First-principles data

compound  space group  case  method  surface energy [J/m²]
monoclinic LiSr2Fe2N3  C2/c, #15  (1 1 1) face  DFT-r2SCAN  0.79
CaZrNi2As2  P63/mmc  (10-13) surface, no spin  r2SCAN+rVV10  1.51
orthorhombic MoCoB  Pnma, #62  (0 1 3) face, no spin  DFT-r2SCAN  3.53
orthorhombic MgNiAl4  Pmma, #51  (2 1 2) face, no spin  DFT-r2SCAN  1.17
LiSbO3  R3c  (11-20) surface  r2SCAN+rVV10  1.86
cubic Cs2HgTe  Fm-3m, #225  (1 1 1) face  r2SCAN+rVV10  0.25
tetragonal ordered In0.5Al0.5Sb  P-4m2, #115  (1 1 2) face  r2SCAN+rVV10  0.64
tetragonal NaBa4Ga2B8O18Br3  P4_2nm, #102  (1 0 0) face  DFT-r2SCAN  0.77
orthorhombic MgPtIn  Pnma, #62  (1 0 1) face  DFT-r2SCAN  0.99
Ta5W4  I4/mmm  (301) surface  r2SCAN+rVV10  3.33
Ti4GeSi3  P21/m  (014) surface  DFT-PBEsol  1.65
tetragonal La4Ir  I4_1/amd, #141  (1 1 2) face  DFT-r2SCAN  0.73